Bi4PO4Cl (C2/m) / DFT-PBEsol / volume 18 Å³ per atom
Fe2Co3Ag3 (P4mm) / DFT-PBE (remark: doubtful: it includes the strain energy of another functional's geometry) / energy of formation 0.3 eV per atom
ordered In0.5Ga0.5Sb (Cm) / DFT-r2SCAN / density of states within about 0.2 eV of the Fermi level 0.380 states/eV per atom / mean Fermi velocity 9.166 10⁵ m/s
lanthanum niobate (I41/a), (001) facet, 8.8 Å thin film / rev-vdW-DF2 / electron affinity 3.1 eV
germanium-I, (001) facet, slab thickness 5.7 Å, H-passivated / optB88-vdW / electron affinity 3.4 eV
t-zirconia, (100) facet, 7.2 Å thin film / DFT-PBEsol (remark: doubtful: the cells may differ in a second way, such as a distortion that only some of them made, so their differences needn't come from the stated change) / ionization potential 5.9 eV
magnesium metasilicate (C2/m), (001) facet, 5.5 Å thin film / revPBE / electron affinity 3.3 eV
alpha-Sr2VO4 (I4/mmm), (001) facet, 19.1 Å thin film / DFT-PBEsol / density of states within about 0.2 eV of the Fermi level 0.358 states/eV per atom / spin polarisation near the Fermi level 83.99 % / largest spin moment on one atom 0.700 μB
ZrVTe3S5 (P1) / DFT-PBEsol (remark: doubtful) / energy of mixing from ZrVTe8 and ZrVS8 in the P422 structure 21.17 meV/atom
zinc-blende Si0.5Ge0.5 (F-43m), substitutional oxygen on the germanium site, 1-in-16 replacement / DFT-PBE (remark: doubtful) / substitution energy -0.9 eV
InGaAl2N4 (I-4), neutral indium-on-gallium antisite, calculated in a cell of 40 atoms / PBE+D3(BJ) / calculated widest gap near the Fermi level 2.117 eV / calculated gap between filled and empty levels 2.117 eV
FeB-type TiSi (Pnma), (100) surface, 9.8 Å film / DFT (LDA) / density of states within about 0.2 eV of the Fermi level 0.599 states/eV per atom
LaAgF4 (R-3m), neutral La vacancy, 24-atom cell / DFT-PBEsol (remark: doubtful) / net spin moment of the cell 0.479 μB / largest spin moment on one atom 0.294 μB
TaNbAsP (Pc), (010) facet, 9.6 Å thin film / DFT-PBEsol / surface energy 2.2 J/m²
Ta2Nb4CN2 (C2) / DFT-r2SCAN / mean distance from Ta to its 3 nearest neighbours 2.161 Å / mean distance from Nb to its 3 nearest neighbours 2.174 Å
YPdAl (P31m) / DFT-PBE / density of states within about 0.4 eV of the Fermi level 0.673 states/eV per atom
ordered NiCl1.5Br0.5 (C2/m), sheet, 2-layer slab / r2SCAN+rVV10 / largest spin moment on one atom 1.569 μB
InAlAsBi (R3m), substitutional selenium on the bismuth site, x_Se = 14.3% / DFT-PBE / calculated gap between filled and empty levels 0.000 eV
Al2PAs (R-3m), (11-20) surface, 12.7 Å film / DFT-PBE / surface energy 0.8 J/m²
diamond cubic silicon (Fd-3m), (110) facet, slab thickness 7.7 Å, H-passivated / DFT-HSE06 / calculated smallest direct gap 1.889 eV [experiment: bulk Si (Fd-3m): smallest direct gap 3.4 eV (300 K)]
ZrSi4GeN8 (I-4) / GFN1-xTB (tight binding) / highest zone-centre vibration of the computed cell 848.2 cm⁻¹
alpha-tungsten, (110) facet, 11.3 Å thin film / spline MEAM (force field) / surface energy 2.9 J/m² [experiment: W (Im-3m): mean surface energy 2.9 J/m² (crystal-vapour)]
NiH (Fm-3m), (001) surface, 9.3 Å film / BLYP / work function 4.1 eV
Mg2ZnO3 (Immm), (010) facet, 8.6 Å thin film / DFT-r2SCAN / calculated band gap 3.1 eV
Zn4S3Te (P3m1) / DFT-PBEsol / lattice constant a 3.913 Å / lattice constant c 12.84 Å / density 4.734 g/cm³ / mean distance to the nearest neighbour 2.351 Å / shortest distance between two atoms 2.297 Å
Si2CGe (Pmn21), (100) surface, 5.1 Å film / DFT-PBEsol / mean distance to the nearest neighbour 2.002 Å / distance between the film's outermost nuclei 4.682 Å / shortest distance between two atoms 1.824 Å
ordered Ge0.7Si0.3 (Cm), substitutional boron on the silicon site (site 2 of 3), 1-in-9 replacement / DFT-PBE / substitution energy 0.9 eV
SrPd3O4 (Pm-3n), P substituting for O, 1 in 16 / DFT-r2SCAN / density of states within about 0.4 eV of the Fermi level 0.245 states/eV per atom
In2AlAsSb2 (P3m1), (11-20) facet, 6.7 Å thin film / DFT-r2SCAN (remark: doubtful: it includes the strain energy of another functional's geometry) / surface energy 0.5 J/m²
Li2Mn3NbO8 (C2/m), neutral oxygen vacancy (next to 1 Li and 3 Mn), 28 atoms per supercell, pure elements as reference / DFT-PBE / defect formation energy 3.1 eV
MnFeNi (I4mm), (100) facet, 3.6 Å thin film / WC / net moment 2.3 μB per atom
IrCoSi4 (R-3m) / DFT-PBE / energy of formation -0.5 eV per atom